CaBe(OH)₄ (space group #88) was studied in r²SCAN+rVV10, where its volumetric mass density equals 2.39 g/cc and its crystal binding energy relative to isolated atoms equals 4.63 eV atom⁻¹. Within DFT (PBE), Cs₂Au₃O₂Cl (space group #166) is found to have a volumetric mass density of 5.87 g/cc, an energy relative to competing phases of 126 meV atom⁻¹ and a crystal binding energy relative to isolated atoms of 3.07 eV atom⁻¹. Within r2SCAN meta-GGA, Li2O (space group P4/n) is found to have a volumetric mass density of 2.01 g/cc, an energy relative to competing phases of 63 meV atom⁻¹ and a crystal binding energy relative to isolated atoms of 3.92 eV atom⁻¹. As measured, Li2O (Fm-3m) has a density of 2.01 g/cm³ (288 to 293 K) and a cohesive energy of 279 kcal/mol, or 4.03 eV per atom (298 K). Within r2SCAN meta-GGA, CsCl-type VRu (without spin polarization) is found to have a volumetric mass density of 9.48 g/cc, a crystal binding energy relative to isolated atoms of 5.76 eV atom⁻¹ and a DOS at the Fermi level of 1.48 per eV per atom. the aluminum titanium tantalum oxide AlTiTaO₆ (space group #102) was studied in r2SCAN meta-GGA, where its volumetric mass density equals 6.29 g/cc, its energy relative to competing phases equals 25 meV atom⁻¹ and its crystal binding energy relative to isolated atoms equals 6.92 eV atom⁻¹. the lithium calcium hafnium oxide Li₂CaHfO₄ (space group #119) was studied in r2SCAN meta-GGA, where its volumetric mass density equals 5.24 g/cc and its crystal binding energy relative to isolated atoms equals 5.88 eV atom⁻¹. the potassium thorium selenide KTh₂Se₆ (space group #71) was studied in HSE06 hybrid DFT, where its volumetric mass density equals 6.23 g/cc and its energy relative to competing phases equals -1 meV atom⁻¹. the cesium cadmium aluminum selenide CsCdAlSe₃ (space group #5) was studied in r2SCAN meta-GGA, where its volumetric mass density equals 3.93 g/cc and its energy relative to competing phases equals 46 meV atom⁻¹. Within r2SCAN meta-GGA, the sodium cobalt tin oxide NaCoSnO₄ (space group #174) (without spin polarization) is found to have a volumetric mass density of 5.98 g/cc and a crystal binding energy relative to isolated atoms of 4.55 eV atom⁻¹. Within r²SCAN+rVV10, intermetallic K₂NaYBi₂ (space group #115) is found to have a volumetric mass density of 4.53 g/cc, an energy relative to competing phases of 24 meV atom⁻¹ and a crystal binding energy relative to isolated atoms of 2.78 eV atom⁻¹. Ag₂BiTeI₃ (space group #38) was studied in r²SCAN+rVV10, where its volumetric mass density equals 6.47 g/cc, its energy relative to competing phases equals 34 meV atom⁻¹ and its crystal binding energy relative to isolated atoms equals 2.55 eV atom⁻¹. Within r2SCAN meta-GGA, Mg2Si (space group Fm-3m) is found to have a volumetric mass density of 2.00 g/cc, an energy relative to competing phases of -85 meV atom⁻¹ and a crystal binding energy relative to isolated atoms of 2.90 eV atom⁻¹. Measurements on it find a density of 1.94 g/cm³ (fluorite, 293 K). Nb3Rh (space group Pm-3n) was studied in DFT (PBE), where its volumetric mass density equals 9.20 g/cc, its energy relative to competing phases equals -71 meV atom⁻¹, its crystal binding energy relative to isolated atoms equals 6.96 eV atom⁻¹ and its DOS at the Fermi level equals 0.70 per eV per atom. Within DFT (PBE), Be2ScF7 (space group Cmmm) is found to have a volumetric mass density of 1.71 g/cc, an energy relative to competing phases of 16 meV atom⁻¹ and a crystal binding energy relative to isolated atoms of 5.49 eV atom⁻¹. Within r²SCAN+rVV10, Na2SrSnTe4 (space group I-42m) is found to have a volumetric mass density of 4.49 g/cc and a crystal binding energy relative to isolated atoms of 3.18 eV atom⁻¹. the thallium barium niobium oxide TlBa₂NbO₆ (space group #225) was studied in r2SCAN meta-GGA, where its volumetric mass density equals 7.40 g/cc, its energy relative to competing phases equals -25 meV atom⁻¹ and its crystal binding energy relative to isolated atoms equals 5.56 eV atom⁻¹. Within r2SCAN meta-GGA, the protactinium tantalum oxide PaTaO₅ (space group #28) is found to have a volumetric mass density of 8.14 g/cc, an energy relative to competing phases of 17 meV atom⁻¹ and a crystal binding energy relative to isolated atoms of 7.55 eV atom⁻¹. the magnesium gold phosphide Mg₂AuP₂ (space group #166) was studied in r2SCAN meta-GGA, where its volumetric mass density equals 4.78 g/cc, its crystal binding energy relative to isolated atoms equals 2.96 eV atom⁻¹ and its DOS at the Fermi level equals 0.40 per eV per atom. Within r2SCAN meta-GGA, Li9Np2N8 (space group I4/mmm) is found to have a volumetric mass density of 4.70 g/cc, an energy relative to competing phases of 81 meV atom⁻¹, a crystal binding energy relative to isolated atoms of 3.98 eV atom⁻¹ and a DOS at the Fermi level of 0.21 per eV per atom. Within DFT (PBE), LaPdBi (space group F-43m) is found to have a volumetric mass density of 8.96 g/cc, an energy relative to competing phases of -93 meV atom⁻¹ and a crystal binding energy relative to isolated atoms of 4.48 eV atom⁻¹. the zinc iron sulfide Zn₃FeS₄ (space group #115) was studied in r2SCAN meta-GGA, where its volumetric mass density equals 4.05 g/cc, its energy relative to competing phases equals 20 meV atom⁻¹ and its crystal binding energy relative to isolated atoms equals 3.47 eV atom⁻¹. LaHfO2N (space group Ima2) was studied in r2SCAN meta-GGA, where its volumetric mass density equals 8.68 g/cc, its energy relative to competing phases equals 0 meV atom⁻¹ and its crystal binding energy relative to isolated atoms equals 7.28 eV atom⁻¹. intermetallic Mn₄FeCo₂ (space group #166) was studied in r2SCAN meta-GGA, where its volumetric mass density equals 7.27 g/cc, its crystal binding energy relative to isolated atoms equals 3.81 eV atom⁻¹ and its DOS at the Fermi level equals 0.47 per eV per atom. Within r²SCAN+rVV10, the rubidium tantalum chloride Rb₂TaCl₆ (space group #139) is found to have a volumetric mass density of 3.80 g/cc, an energy relative to competing phases of -22 meV atom⁻¹ and a crystal binding energy relative to isolated atoms of 3.98 eV atom⁻¹.